an O vacancy with added N near the interface of Al2O3 on Si(001) (0.2 Å into the amorphous Al2O3 from interface 1, the upper (001) face of Si against Al2O3) was studied in r2SCAN meta-GGA (remark: one site in one model; not checked against measurements), where its passivation energy relative to N₂ molecules (negative if exothermic) with the Fermi level at Si midgap equals -1.76 eV and its NH₃ passivation energy E_pass with 3/2 H₂ evolved (E_F = E_v + E_g/2 of Si, exothermic if negative) equals -0.77 eV.